Calculated properties

* BiSSbTe2 (Cm, No. 8), nanosheet, 1 monolayer: rev-vdW-DF2 (remark: doubtful) electron affinity 4.27 eV